{"compound": "tetragonal InPd₄La₂Ge₃", "space_group": "P4̄m2", "system": "neutral germanium vacancy (4-fold site), supercell size: 30 atoms, reference: pure elements", "method": "r2SCAN+SOC", "remark": "doubtful: it includes the strain energy of another functional's geometry", "defect formation energy [eV]": 1.80}
{"compound": "tetragonal Co₄La₂Ge₃As", "space_group": "P4mm", "system": "neutral antisite germanium on the cobalt sublattice (next to 2 As and 2 Ge), supercell size: 30 atoms, reference: pure elements", "method": "r2SCAN+rVV10", "remark": "doubtful: it includes the strain energy of another functional's geometry", "defect formation energy [eV]": 1.33}